- cubic Y2O3 (Ia-3), interstitial P, in the lowest form on its migration path: DFT-HSE06 (remark: a rival form or path lies close; not checked against measurements) relaxation volume in charge state -1 with the Fermi level at the valence band maximum 17.0 Å³, V_rel (q = -1, EF = CBM) 12.4 Å³
- fluorinated m-ZrO2(-111) with 18.0 F/nm², ligand transfer F* + AlCl(CH3)2 → Cl* + AlF(CH3)2, which hands Cl to a top Zr atom (originally bonded to 5 F and 3 O; already with 2 Cl in place of as many F), 1.33 nm² supercell: rev-vdW-DF2//r2SCAN+rVV10 (remark: r2SCAN+rVV10 missed its lab check on barriers; the starting surface has a lower form; the surface is metastable, as it has a lower form) ΔE‡ relative to the adsorbed state 0.76 eV, apparent activation barrier relative to the separated reactants -0.41 eV, reverse activation energy from the adsorbed products 0.39 eV
- amorphous Ga-Zn oxide (Ga:Zn = 5:1), O atom (bonded to 2 Ga and 1 Zn at 1.86 to 2.01 Å), defect-free, quenched sample 8: DFT-r2SCAN (remark: such values missed their lab check; a learned potential made the glass; the sign means little, as η is near 1) C_Q(¹⁷O) 4.48 MHz, EFG tensor asymmetry 0.93
- reaction Mo(Cp)* → Mo(cyclo[CCHCHCHCH])* + H* on Mo/Si-terminated tetragonal MoSi2(110): r2SCAN+rVV10//rev-vdW-DF2 (remark: the same calculation in rev-vdW-DF2 missed its lab check) activation energy from the adsorbed reactant 0.84 eV